rSCAN gives a CaMgS2(001) slab [Cmcm] (13.7 Å film) an IP of 5.41 eV.
r2SCAN+rVV10 gives an Ir2Co(100) slab [C2/m] (9.3 Å film) (remark: doubtful: it includes the strain energy of another functional's geometry) a γ_surf of 3.40 J/m2.
HSE06 predicts that an AuAl(001) slab [P4/nmm] (10.5 Å film) (remark: doubtful) has a N(E) within ~0.2 eV of EF of 0.187 states/eV per atom.
LDA gives Sc3PtZn3Si2 [P-62m] a N(E) within ~0.2 eV of EF of 0.418 states/eV per atom.
HSEsol predicts that a (11-20)-oriented film of CaCu2Al (about 10 Å thick, with Si for the outermost Al) has a calculated bandgap of 0.00 eV.
BEEF-vdW gives N_B (next to 4 Ru) in Ca2Ru3CoB4 [P-4m2] (1 in 16) a N(E) within ~0.4 eV of EF of 0.458 states/eV per atom.
LDA predicts that an Al4PAs3(11-20) slab [P3m1] (7.9 Å film) has a CBM depth below vacuum of 3.92 eV.
PBEsol predicts that a CaTaNO2(100) slab [I4/mcm] (5.4 Å film) has a CBM depth below vacuum of 2.66 eV.
PBEsol gives Cr substituting for Mo in Na3MoCl6 [P-31c] (1 in 4) a ΔE_sub of -1.09 eV.
optB86b-vdW predicts that Sn_In (site 2 of 2) in In2Ga6AsSb7 [P1] (1 in 6) (remark: doubtful: it includes the strain energy of another functional's geometry) has a ΔE_sub of 0.35 eV.
DSH gives Zn_i^0 in Cd3ZnS4 [R3m] (32-atom cell) a calculated largest energy gap near the Fermi level of 1.200 eV, a calculated energy gap between occupied and unoccupied states of 0.915 eV, a net spin magnetic moment per cell of 0.000 Bohr magnetons and a maximum site-projected spin moment of 0.000 Bohr magnetons.
r2SCAN+SOC predicts that an AlB2-type ZrB2(10-11) slab [P6/mmm] (10.8 Å film) has a N(E) within ~0.2 eV of EF of 0.256 states/eV per atom.
r2SCAN gives a B20 MnSi(001) slab [P2_13] (4.5 Å film) a workfunction of 4.39 eV.
PBEsol+DMFT gives Ru2CuAl3 [P4/mmm] a maximum PM-phase persistent d-shell moment of 0.059 Bohr magnetons and a largest equal-time local magnetic moment of any d shell of 1.355 Bohr magnetons.
r2SCAN+rVV10 gives a neutral Rh vacancy (4-fold site) in Sc2VRh5B2 [P4/mbm] (40-atom cell, from the pure elements) a defect formation energy of 2.78 eV.
r2SCAN predicts that LaW17C18 [R3m] has a N(E) within ~0.4 eV of EF of 0.281 states/eV per atom.